DFT results

Crystal  Space group  System  Functional  Result
B19 TiAu  Pmma  -0.75% uniaxial strain along [010]  r2SCAN meta-GGA  maximum first-shell Au–neighbour separation r_max 2.961 Å; average transverse strain 0.246 %
EuAu  Cmcm  +0.8% equibiaxial strain in (001)  DFT (PBEsol)  maximum first-shell Au–neighbour separation r_max 3.193 Å; ε_⊥ (normal to the (001) plane) -0.896 %
W2Pd2AgAu  Imma  at a pressure of 4 GPa  r2SCAN meta-GGA  maximum first-shell Au–neighbour separation r_max 2.936 Å; volume strain ε_V -1.951 %
AuAg2Te2  C2/m  -2.4% equibiaxial strain in (010)  DFT (PBEsol)  maximum first-shell Au–neighbour separation r_max 2.943 Å; ε_⊥ (normal to the (010) plane) 1.471 %
Al3AuO6  P-1  at a pressure of 6 GPa  HSE06 hybrid DFT  maximum first-shell Au–neighbour separation r_max 1.967 Å; volume strain ε_V -2.900 %
AuSn4InSb4  P2  at a pressure of 6 GPa  DFT (PBEsol)  maximum first-shell Au–neighbour separation r_max 2.873 Å; volume strain ε_V -7.927 %
Mg2Au3Ag4  C2/m  at a pressure of 20 GPa  r2SCAN meta-GGA  maximum first-shell Au–neighbour separation r_max 2.853 Å; volume strain ε_V -12.33 %
AuCl3  P21/c  at a pressure of 8 GPa  r²SCAN+D3(BJ)  maximum first-shell Au–neighbour separation r_max 2.333 Å; volume strain ε_V -22.27 %